We ran r²SCAN on BaTl$_{3}$ (space group #63) and found that its 44 component of the elastic stiffness tensor in Voigt notation is 14.6 GPa, its 55 component of the elastic stiffness tensor in Voigt notation is 12.5 GPa and its 66 component of the elastic stiffness tensor in Voigt notation is 15.0 GPa. When V4GaSiC2 (space group P-6m2) is calculated with r²SCAN, the 11 component of the elastic stiffness tensor in Voigt notation is 341 GPa, the 12 component of the elastic stiffness tensor in Voigt notation is 98.9 GPa, the 13 component of the elastic stiffness tensor in Voigt notation is 152 GPa, the 33 component of the elastic stiffness tensor in Voigt notation is 341 GPa and the 44 component of the elastic stiffness tensor in Voigt notation is 174 GPa. We ran r²SCAN on Ni6SbAs (space group P4/mmm) and found that its 11 component of the elastic stiffness tensor in Voigt notation is 253 GPa, its 12 component of the elastic stiffness tensor in Voigt notation is 145 GPa, its 13 component of the elastic stiffness tensor in Voigt notation is 136 GPa, its 33 component of the elastic stiffness tensor in Voigt notation is 245 GPa, its 44 component of the elastic stiffness tensor in Voigt notation is 71.3 GPa and its 66 component of the elastic stiffness tensor in Voigt notation is 71.5 GPa. We ran r²SCAN on Cu6InGe (space group Pmm2) and found that its 11 component of the elastic stiffness tensor in Voigt notation is 221 GPa, its 12 component of the elastic stiffness tensor in Voigt notation is 107 GPa, its 13 component of the elastic stiffness tensor in Voigt notation is 100 GPa, its 22 component of the elastic stiffness tensor in Voigt notation is 167 GPa, its 23 component of the elastic stiffness tensor in Voigt notation is 112 GPa and its 33 component of the elastic stiffness tensor in Voigt notation is 186 GPa. We ran r²SCAN on PtSnSe (space group #29) and found that its 11 component of the elastic stiffness tensor in Voigt notation is 219 GPa, its 12 component of the elastic stiffness tensor in Voigt notation is 66.8 GPa, its 13 component of the elastic stiffness tensor in Voigt notation is 64.4 GPa, its 22 component of the elastic stiffness tensor in Voigt notation is 222 GPa, its 23 component of the elastic stiffness tensor in Voigt notation is 61.9 GPa and its 33 component of the elastic stiffness tensor in Voigt notation is 222 GPa. We ran r²SCAN on MnAu4 (space group I4/m) and found that its 16 component of the elastic stiffness tensor in Voigt notation is -5.5 GPa. We ran r²SCAN+U on AuCrF$_{6}$ (space group #148) and found that its 15 component of the elastic stiffness tensor in Voigt notation is -12.5 GPa. We ran r²SCAN+U on CaLaCoNbO$_{6}$ (space group #7) and found that its 44 component of the elastic stiffness tensor in Voigt notation is 88.1 GPa, its 55 component of the elastic stiffness tensor in Voigt notation is 72.5 GPa, its 66 component of the elastic stiffness tensor in Voigt notation is 56.0 GPa, its 15 component of the elastic stiffness tensor in Voigt notation is 1.5 GPa, its 25 component of the elastic stiffness tensor in Voigt notation is -3.6 GPa and its 35 component of the elastic stiffness tensor in Voigt notation is 3.0 GPa.